Simulation summary

Compound  Symmetry  Case  Method  Remark  Formation energy [eV]
CdSnO3  C2/m, monoclinic  neutral tin-on-cadmium antisite, 30-atom host supercell, chemical potentials taken from the elemental phases  DFT-PBE  doubtful: it includes the strain energy of another functional's geometry  0.34
In3Ga2As3Sb2  Cm, monoclinic  neutral indium-on-antimony antisite (next to 4 In), 30-atom host supercell, chemical potentials taken from the elemental phases  DFT-r2SCAN  -  1.20
alpha-LiGaO2  -  neutral interstitial hydrogen, 28-atom host supercell, chemical potentials taken from the elemental phases  DFT-r2SCAN  doubtful: it includes the strain energy of another functional's geometry  4.03
Ba3Sr  P63/mmc, hexagonal  neutral barium-site vacancy, Sr-rich environment, 24 atoms per supercell  DFT-PBE  doubtful: it includes the strain energy of another functional's geometry  1.78
C14 HfAl2  -  neutral hafnium-site vacancy, Al-rich environment, 36 atoms per supercell  MACE-MPA-0 (machine-learned potential)  -  1.58
zinc blende GaP  -  neutral phosphorus-site vacancy, P-rich environment, 32 atoms per supercell  SCAN  doubtful: it includes the strain energy of another functional's geometry  3.88
In2GaP3  P3m1, trigonal  neutral indium-on-phosphorus antisite (next to 4 In), +0.5% equibiaxial strain in (0001) ∥ cubic {111}, supercell size: 24 atoms, pure elemental reservoirs  MACE-MPA-0 (machine-learned potential)  -  1.98
HfZrCN  P3m1, trigonal  neutral nitrogen-site vacancy, 36-atom host supercell, chemical potentials taken from the elemental phases  DFT (LDA)  -  3.08
HfTi3Si4  Pm, monoclinic  neutral silicon-site vacancy (site 4 of 4), 32-atom host supercell, chemical potentials taken from the elemental phases  PET-OMat-S (machine-learned potential)  -  2.38
2H-SiC  -  neutral silicon-site vacancy, C-rich environment, 36 atoms per supercell  DFT-PBEsol  doubtful  7.44
LiAlSn2O6  R3, rhombohedral  neutral lithium-on-tin antisite (site 1 of 2), 40-atom host supercell, chemical potentials taken from the elemental phases  DFT-PBE  doubtful: it includes the strain energy of another functional's geometry  5.22
hexagonal La2O3  P-3m1  neutral O vacancy (4-fold site), under +1.5% of biaxial strain in the (0001) plane, 30-atom cell, La-rich  DFT-PBE  doubtful: it includes the strain energy of another functional's geometry  0.83
MgInAlO4  Imma, orthorhombic  neutral oxygen self-interstitial, 28-atom host supercell, chemical potentials taken from the elemental phases  DFT-PBEsol  -  1.05
2H-WSe2  P63/mmc, hexagonal  neutral tungsten-site vacancy, W-rich environment, 24 atoms per supercell  rVV10  -  4.07
MgBe3O4  Cm, monoclinic  neutral magnesium-on-beryllium antisite (site 3 of 3), 32-atom host supercell, chemical potentials taken from the elemental phases  PET-OMat-S (machine-learned potential)  -  0.67
WMoSe4  P-6m2, hexagonal  neutral molybdenum-site vacancy, -1.2% biaxial (0001) strain, 24-atom supercell, elemental reference states  DFT-PBE  doubtful: it includes the strain energy of another functional's geometry  4.82
WMoS2Se2  P3m1  neutral Mo vacancy (next to 6 Se), 36-atom cell, from the pure elements  PBE+D3(BJ)  -  5.30
Sn3GeO8  Immm, orthorhombic  neutral tin-site vacancy (site 2 of 2), 24-atom host supercell, chemical potentials taken from the elemental phases  DFT-PBEsol  -  11.91
Zr3NbC4  R-3m, rhombohedral  neutral zirconium-site vacancy (site 2 of 2), 32-atom host supercell, chemical potentials taken from the elemental phases  DFT-PBE  -  8.80
zinc blende CdTe  F-43m, cubic  neutral cadmium-on-tellurium antisite, Cd-rich environment, 32 atoms per supercell  PET-OMat-S (machine-learned potential)  -  1.75
WSSe  -  neutral Se vacancy in a sheet, 36-atom cell, from the pure elements  r²SCAN+D3(BJ)-ATM  -  2.65
AuGa8Sb  C2, monoclinic  neutral gallium-site vacancy (3-fold site), 30-atom host supercell, chemical potentials taken from the elemental phases  DFT-r2SCAN  doubtful: it includes the strain energy of another functional's geometry  0.60
HfZrS3Te  -  neutral tellurium-on-sulfur antisite (site 2 of 3) in a sheet, 36-atom host supercell, chemical potentials taken from the elemental phases  DFT-r2SCAN  -  1.24
InGaSb2  Cm, monoclinic  neutral antimony-site vacancy (next to 4 In and 2 Sb), 32-atom host supercell, chemical potentials taken from the elemental phases  DFT-r2SCAN  doubtful: it includes the strain energy of another functional's geometry  0.54